Computed values

According to r2SCAN, Y2AgAu (Fm-3m) has a colour CIELAB (L*) of 69, a colour CIELAB (a*) of 4, a colour CIELAB (b*) of 19 and a colour CIELAB (C*) of 20.
At the r2SCAN level, ScAl (Pbam) shows an elastic constant (C44) of 78.4 GPa, an elastic constant (C55) of 76.2 GPa and an elastic constant (C66) of 23.2 GPa.
According to r2SCAN, VRh5Zn2 (I4/mmm) has an elastic constant (C11) of 357 GPa, an elastic constant (C12) of 154 GPa, an elastic constant (C13) of 189 GPa, an elastic constant (C33) of 286 GPa, an elastic constant (C44) of 151 GPa and an elastic constant (C66) of 146 GPa.
At the r2SCAN+rVV10 level, C20H19N (P-1) shows a mean Bader charge (C) of 0.02 e, a mean Bader charge (H) of 0.04 e and a mean Bader charge (N) of -1.29 e.
At the r2SCAN level, V4SnC2As (P-6m2) shows a nearest neighbours (V–C) of 2.04 Å, a nearest neighbours (V–As) of 2.52 Å and a nearest neighbours (V–Sn) of 2.88 Å.
At the r2SCAN level, MnPt3Zn (C2/c) shows a nearest neighbours (Pt–Zn) of 2.65 Å and a nearest neighbours (Mn–Pt) of 2.66 Å.
According to r2SCAN, TiCuGa (Cmcm) has a states at the Fermi level of 0.41 per eV per atom.
According to r2SCAN, Ti5Si3B (P63/mcm) has an elastic constant (C11) of 336 GPa, an elastic constant (C12) of 85.5 GPa, an elastic constant (C13) of 78.0 GPa, an elastic constant (C33) of 290 GPa and an elastic constant (C44) of 121 GPa.